First-principles data

* shorted metal-ferroelectric-metal structure of Pca2_1 HfO2(001) with Zr-terminated ZrB2(0001) as top and bottom electrodes, 8 cation monolayers, single-domain state, abrupt contacts to AlB2-type ZrB2 strained onto the film, P defined relative to centrosymmetric cubic fluorite: r2SCAN+rVV10 (remark: not checked against measurements) minor principal strain imposed on the electrode to fit the film (positive in tension) -5.0 %, major principal strain imposed on the electrode to fit the film (positive in tension) -4.8 %